DFT results

[HSE06@PBE] rhombohedral RuZrN₂ (R-3m, no. 166), shear strain of +1.2% between the [0001] and [1-100] directions: calculated minimum direct energy gap = 1.857 eV